Calculated properties

compound & theory & result \\
\hline
oxygen chemisorbed on a one-atom-thick rhenium overlayer on iridium on the (111) face of palladium at -4.9 percent strain & r2SCAN (our DFT code) & adsorption energy E$_{ads}$ of O at 1/4 monolayer -3.22 eV; O adsorption energy (θ = 1/4 → 1/2 ML) -3.19 eV; differential adsorption energy of oxygen on going from 1/2 to 1 monolayer -2.95 eV; ν(O–surface) at 1/4 ML coverage 567 1/cm \\
(20$\bar{2}$3) grain boundary in Ru with O at interstitial sites 1 and 2 & PET-MAD (a learned potential) & E$_{seg}$ per defect -1.51 eV; interfacial energy of the grain boundary -0.0905 J/m2; excess free volume 0.664 angstrom \\
a Σ3(111) grain boundary in Cu with O in hole 3 and its roomy atom taken out, in a 3-fold cell & r2SCAN (CP2K, on a learned potential's structure) & specific GB resistivity γ 3.057 fΩ m² \\
Cu Σ5(210) GB with B and H interstitials at sites 1 and 3, respectively & r²SCAN & E$_{seg}$ per defect -0.795 eV; interfacial energy of the grain boundary -0.775 J/m2; excess free volume 0.689 angstrom; specific GB resistivity γ 0.5391 fΩ m² \\
B_Si in the film at the a-Ti$_{0.33}$Si$_{0.67}$/Si interface (sample 4, site 14, neighbors: 6 Ti, 2 Si) & PET-MAD (a learned potential, unrelaxed) & dopant segregation energy referenced to the bulk -0.102 eV \\
CF(OCH$_{3}$) + H$_{3}$Si–PH$_{2}$ insertion reaction & r2SCAN (Psi4) & entrance-channel well depth 6.43 kJ mol⁻¹; energy of the insertion transition state relative to the free reactants 32.19 kJ mol⁻¹; ΔE$_{rxn}$ -138.35 kJ mol⁻¹ \\
Σ27(552) grain boundary in Mo with O in hole 2 and its roomy atom taken out and S for its tight atom & PET-MAD (a learned potential) & E$_{seg}$ per defect -2.00 eV; excess free volume 1.10 angstrom \\
Si hopping along Si⁴⁺-NH(for O)-Si⁴⁺ in amorphous SiO2, model G (across 21: Si-O-Si 130°) & PET-MAD (a learned potential) & E$_{form}$ vs. the atom in crystalline Si 3.52 eV; migration barrier E$_{m}$ 0.883 eV \\
GaH + H$_{3}$Si–SH insertion reaction & CCSD(T) (Psi4, basis: jun-cc-pV(T+d)Z) & entrance-channel well depth 18.49 kJ mol⁻¹; energy of the insertion transition state relative to the free reactants 61.22 kJ mol⁻¹; ΔE$_{rxn}$ -118.55 kJ mol⁻¹ \\
B-doped a-Ti$_{0.33}$(Si,Ge)0.67/Si$_{0.5}$Ge$_{0.5}$ interface (sample 2, dopant on Si site 6 of the film, next to 6 Ti, 1 Ge and 1 Si) & r2SCAN (VASP, relaxed) & dopant segregation energy referenced to the bulk 0.252 eV; ΔΦ$_{Bn}$ -0.0287 eV; volume change on adding the dopant -1.25 Å³ \\
O→Si⁴⁺→S hop of Ge around site 12 in Si(110)/SiO$_{2}$ interface model D (S on the O site, Si-O-Si bond angles of 128° and 127°) & PET-MAD (a learned potential) & E$_{form}$ vs. the atom in crystalline Si 3.70 eV; site energy difference (final site minus initial site) -0.274 eV \\
Si-site As at the junction of amorphous Ti$_{0.50}$Si$_{0.50}$ with Si (wide sample no. 1, plane 1, site no. 1, local environment: 2 Ti, 3 Si) & PET-MAD (a learned potential, unrelaxed) & dopant segregation energy referenced to the bulk -0.699 eV \\
Al for Si in plane 1 (site 5, with 1 Ti and 4 Si as neighbours) at a contact of amorphous Ti0.50Si0.50 on Si, wide sample 6 & PET-MAD (a learned potential, unrelaxed) & dopant segregation energy referenced to the bulk -0.466 eV \\
O/Mo(110) system after a total O$_{2}$ exposure of 30 L at T = 300 K & kinetic Monte Carlo on PET-MAD (a learned potential) & O coverage 0.76 ML \\
Se_Si point defect in layer 1 of Si$_{0.5}$Ge$_{0.5}$/a-Ti$_{0.50}$(Si,Ge)0.50 interface sample 2 (site 1, coordination environment: 3 Ti, 2 Ge, 1 Si) & r²SCAN & volume change on adding the dopant 3.25 Å³; post-dopant-removal residual energy 0.0030 eV; absolute residual volume change after dopant removal 1.0 Å³ \\
Σ11(332) CSL boundary in W decorated with P in interstice 2 and O in interstice 3 & r²SCAN & E$_{seg}$ per defect -2.53 eV; interfacial energy of the grain boundary -0.887 J/m2; excess free volume 0.928 angstrom; specific GB resistivity γ 1.841 fΩ m² \\
oxygen on Nb(110) at +1.5% strain & r2SCAN (our DFT code, free layers: 2, layers: 4) & adsorption energy E$_{ads}$ of O at 1/4 monolayer -5.12 eV; O adsorption energy (θ = 1/4 → 1/2 ML) -4.81 eV; differential adsorption energy of oxygen on going from 1/2 to 1 monolayer -4.11 eV; ν(O–surface) at 1/4 ML coverage 473 1/cm \\
adsorbed oxygen on a single-layer Re skin on Ru(0001) (slab strained by +1.2%) & PET-MAD (a learned potential) & adsorption energy E$_{ads}$ of O at 1/4 monolayer -4.38 eV; O adsorption energy (θ = 1/4 → 1/2 ML) -4.43 eV; differential adsorption energy of oxygen on going from 1/2 to 1 monolayer -3.82 eV; ν(O–surface) at 1/4 ML coverage 526 1/cm \\
S for Si in the film (site 1, with 3 Ge and 1 Si as neighbours) at a contact of amorphous Ti0.50(Si,Ge)0.50 on Si0.5Ge0.5, wide sample 6 & a tunnelling model on HSE06 + SOC & decimal logarithm of the specific contact resistivity in ohm cm² -8.84 \\
Mo Σ13(510) GB + S_i (site 1) & PET-MAD (a learned potential) & E$_{seg}$ per defect -2.86 eV; interfacial energy of the grain boundary -0.126 J/m2; excess free volume 0.469 angstrom \\
substitutional In on Si site 1 (1 Ti and 4 Si neighbors) in layer 2 of the a-Ti$_{0.50}$Si$_{0.50}$/Si interface (sample 11) & r2SCAN (VASP, relaxed) & dopant segregation energy referenced to the bulk -1.38 eV; ΔΦ$_{Bn}$ 0.0217 eV; volume change on adding the dopant 4.68 Å³ \\
a Σ11(113) grain boundary in Rh with C in hole 1 & LDA (SIESTA, unrelaxed, minimal basis) & specific GB resistivity γ 0.3129 fΩ m² \\
substitutional C on Si site 3 (2 Zr and 4 Si neighbors) in layer 1 of the a-Zr$_{0.50}$Si$_{0.50}$/Si interface (sample 3) & r2SCAN (VASP, relaxed) & dopant segregation energy referenced to the bulk 0.0735 eV; ΔΦ$_{Bn}$ 0.155 eV; volume change on adding the dopant -18.2 Å³ \\
S for Si in plane 2 (site 4, with 2 Ti and 4 Si as neighbours) at a contact of amorphous Ti0.50Si0.50 on Si, sample 6 & PET-MAD (a learned potential, unrelaxed) & dopant segregation energy referenced to the bulk -0.263 eV \\